Simulation summary

crystal	symmetry	case	method	remark	result
Ta4VN5	P-6m2	-0.8% biaxial strain in the (0001) plane	WC	-	DOS near EF (about ±0.2 eV) 0.064 states/eV per atom
CsCl-type TiRu	-	-2.4% (001) biaxial strain	r²SCAN	-	DOS near EF (about ±0.2 eV) 0.231 states/eV per atom; mean Fermi velocity ⟨vF⟩ 7.592 10⁵ m/s; E(ε) − E(0) 29.17 meV atom⁻¹; avg. in-plane stress (+ = tension) -13.16 GPa
PdLi3	Pm-3m	-	PBE	-	DOS near EF (about ±0.2 eV) 0.326 states/eV per atom
Co5Pd3	P-6m2	uniaxially strained by +1% along [0001], zero transverse strain	PBE	-	DOS near EF (about ±0.2 eV) 1.094 states/eV per atom; spin polarization near EF -57.49 %; largest on-site spin moment 1.859 μB; E(ε) − E(0) 1.234 meV atom⁻¹; stress along the uniaxial loading direction (positive for tension) 3.105 GPa
TaReSe4	P-6m2	1 GPa	PBE+D3(BJ)	-	DOS near EF (about ±0.2 eV) 0.782 states/eV per atom
ZrTaNb2N4	Pmm2	-3% (001) biaxial strain, out-of-plane dimension fixed	PBEsol	-	DOS near EF (about ±0.2 eV) 0.300 states/eV per atom; E(ε) − E(0) 51.12 meV atom⁻¹; avg. in-plane stress (+ = tension) -27.02 GPa
Zr4CN3	Pm-3m	-	PBE	-	DOS near EF (about ±0.2 eV) 0.291 states/eV per atom
HfNiPb5	P4/mmm	-	BLYP	-	DOS near EF (about ±0.2 eV) 0.680 states/eV per atom
NiRh2	Immm	-	PBE	-	DOS near EF (about ±0.2 eV) 1.669 states/eV per atom; mean Fermi velocity ⟨vF⟩ 2.758 10⁵ m/s
WSiO4	P4/mmm	5 GPa	MS2	-	DOS near EF (about ±0.2 eV) 0.516 states/eV per atom
LaCo2B2	I4/mmm	-	PBE	-	DOS near EF (about ±0.2 eV) 0.428 states/eV per atom
TaAsSi	P3212	-	r²SCAN	-	DOS near EF (about ±0.2 eV) 0.408 states/eV per atom
LaPb3	Pm-3m	-	PBE+SOC	doubtful	DOS near EF (about ±0.2 eV) 0.663 states/eV per atom; mean Fermi velocity ⟨vF⟩ 4.221 10⁵ m/s
CrMnO4	Cmmm	-	revPBE	-	DOS near EF (about ±0.2 eV) 0.313 states/eV per atom; spin polarization near EF -72.90 %; largest on-site spin moment 2.442 μB
ZrMoN2	R-3m	-	PBEsol	-	DOS near EF (about ±0.2 eV) 0.525 states/eV per atom; mean Fermi velocity ⟨vF⟩ 4.951 10⁵ m/s
ReTe2	P-3m1	-	rev-vdW-DF2	-	DOS near EF (about ±0.2 eV) 0.668 states/eV per atom; mean Fermi velocity ⟨vF⟩ 3.304 10⁵ m/s; spin polarization near EF 60.18 %; largest on-site spin moment 1.008 μB; energy relative to the 2H phase 105.0 meV atom⁻¹
TiNbB2	P4/mmm	fixed TiNbC2 cell	LDA (VWN)+SOC	-	DOS near EF (about ±0.2 eV) 0.321 states/eV per atom; mean Fermi velocity ⟨vF⟩ 7.103 10⁵ m/s
TcN	Pm-3m	6 GPa	LAK	-	DOS near EF (about ±0.2 eV) 0.637 states/eV per atom
VAlO3	R3c	spins ferromagnetic	LDA	-	DOS near EF (about ±0.2 eV) 0.718 states/eV per atom; spin polarization near EF 100 %; largest on-site spin moment 1.822 μB
TaMoSe4	P2/m	-	LDA	-	DOS near EF (about ±0.2 eV) 0.538 states/eV per atom
ZrTaTe4	P-3m1	+0.75% uniaxial deformation along [11-20]	LDA	-	DOS near EF (about ±0.2 eV) 0.544 states/eV per atom; E(ε) − E(0) 0.358 meV atom⁻¹; stress along the uniaxial loading direction (positive for tension) 0.668 GPa
PbSiGe2	P3m1	-	LAK	-	DOS near EF (about ±0.2 eV) 0.151 states/eV per atom; mean Fermi velocity ⟨vF⟩ 3.988 10⁵ m/s
AgInO2	R-3m	fixed NaInO2 cell	LDA	doubtful	DOS near EF (about ±0.2 eV) 0.101 states/eV per atom
VCrB7C	Pm	+1.5% (001) biaxial strain	r²SCAN	-	DOS near EF (about ±0.2 eV) 0.123 states/eV per atom
V2O3	R-3m	at 2 GPa	PBEsol	-	DOS near EF (about ±0.2 eV) 0.383 states/eV per atom
La	Fm-3m	8 GPa	PBE	-	DOS near EF (about ±0.2 eV) 1.615 states/eV per atom; mean Fermi velocity ⟨vF⟩ 5.361 10⁵ m/s
MnMo3P4	P-6m2	-	r²SCAN	-	DOS near EF (about ±0.2 eV) 0.431 states/eV per atom; spin polarization near EF -20.21 %; largest on-site spin moment 1.769 μB
PtCuAsS2	Cmc21	+1.2% uniaxial deformation along [010]	PBEsol	doubtful	DOS near EF (about ±0.2 eV) 0.100 states/eV per atom
MoWN2	Imm2	-	PBEsol	-	DOS near EF (about ±0.2 eV) 0.527 states/eV per atom; mean Fermi velocity ⟨vF⟩ 5.855 10⁵ m/s
TaVWN3	Amm2	+2.4% uniaxial deformation along [001]	LDA	-	DOS near EF (about ±0.2 eV) 0.426 states/eV per atom
La2RuAlO6	P4/mmm	8 GPa	PBEsol	-	DOS near EF (about ±0.2 eV) 0.276 states/eV per atom
RePtSb	F-43m	-	PBEsol	-	DOS near EF (about ±0.2 eV) 1.489 states/eV per atom; mean Fermi velocity ⟨vF⟩ 2.716 10⁵ m/s; spin polarization near EF -7.17 %; largest on-site spin moment 0.993 μB